r2SCAN gives Oᵢ-As_Si in 4H-SiC in No. 186 (4H structure, charge state -1, at the silicon site coordinated by 4 carbon atoms at 1.88 to 1.89 Å) (remark: such values missed their lab check) a C 1s core-electron binding energy shift ΔCEBE referenced to defect-free bulk (initial-state model, mean of 2 atoms at a distance of 1.7 Å from the defect centre) of 0.18 eV, a Si 2p core-electron binding energy shift ΔCEBE referenced to defect-free bulk (initial-state model, mean of 2 atoms at a distance of 2.1 Å from the defect centre) of -0.51 eV, an initial-state ΔBE(C 1s) vs. defect-free crystal (single atom at r = 2.5 Å from defect center) of -1.13 eV, a Si 2p core-electron binding energy shift ΔCEBE referenced to defect-free bulk (initial-state model, mean of 2 atoms at a distance of 2.6 Å from the defect centre) of -0.26 eV, an initial-state ΔBE(C 1s) vs. defect-free crystal (single atom at r = 2.7 Å from defect center) of 0.54 eV and an initial-state ΔBE(C 1s) vs. defect-free crystal (single atom at r = 2.8 Å from defect center) of -0.66 eV.